With r2SCAN+rVV10, we obtain for KHf4Cu2Si4P2Se2F (I4/mmm) a crystallographic density Dx of 7.22 g/cm^3, a decomposition energy (negative if stable) of 82 meV per atom, an atomization energy per atom of 5.41 eV/atom and a DOS at EF of 0.15 per eV per atom.